Simulation summary

Within r2SCAN + SOC, mobile holes (h⁺) in lead sulfide (PbS₃) (P2₁/m, No. 11) (remark: The undoped crystal's own electrons and holes change the coefficient by 10 μV/K or more up to 10¹⁸ per cm³ at 600 K and up to 10¹⁹ at 900 K, and the second set's often at heavier doping and lower temperature too. Those values hang on the gap, and on giving electrons and holes the same relaxation time. r2SCAN usually makes a gap too narrow. HSE06 gives these bands a gap of 0.60 eV) is found to have a 900 K Seebeck coefficient when doped to 1e+18 carriers per cubic centimeter of 18 uV/K, a 900 K Seebeck coefficient when doped to 1e+19 carriers per cubic centimeter of 201 uV/K, a 900 K Seebeck coefficient when doped to 1e+20 carriers per cubic centimeter of 177 uV/K and a 900 K Seebeck coefficient when doped to 1e+21 carriers per cubic centimeter of 86 uV/K.
Within r2SCAN + SOC, mobile holes (h⁺) in lanthanum iridium germanide (LaIrGe₃) (I4mm, No. 107) (remark: The undoped crystal's own electrons and holes change the coefficient by 10 μV/K or more up to 10²¹ per cm³ at 300 K, up to 10²¹ at 600 K and up to 10²¹ at 900 K, and the second set's often at heavier doping and lower temperature too. Those values hang on the overlap, and on giving electrons and holes the same relaxation time. HSE06 gives these bands no gap) is found to have a 900 K Seebeck coefficient when doped to 1e+18 carriers per cubic centimeter of 4 uV/K, a 900 K Seebeck coefficient when doped to 1e+19 carriers per cubic centimeter of 4 uV/K, a 900 K Seebeck coefficient when doped to 1e+20 carriers per cubic centimeter of 5 uV/K and a 900 K Seebeck coefficient when doped to 1e+21 carriers per cubic centimeter of 5 uV/K.